Calculated properties

[AM05] eta-AuSn4 in Ccce, +1.6% biaxial strain in the (010) plane, other dimensions held: electronic DOS in a window of about ±0.2 eV centered on the Fermi energy = 0.459 states/eV per atom, energy difference ΔE with respect to the unstrained lattice = 5.767 meV per atom, average in-plane stress (σxx + σyy)/2 (tensile > 0) = 2.051 GPa
[r²SCAN] orthorhombic Mo4TaW3 in Pmmm, in the TaNb3Mo4 lattice: minimum optical phonon frequency ω_min at the Γ point (imaginary modes negative) = 93.67 1/cm
[PET-MAD-S 1.6 (machine-learned potential)] tetragonal HMo2 in I4_1/amd: cell volume per atom = 11 A^3/atom
[GGA-PBEsol] InGaO3 in R3c, +1.5% biaxial strain in the (0001) plane (remark: without LO-TO splitting): highest phonon wavenumber at q = 0 (without LO–TO splitting) = 612 1/cm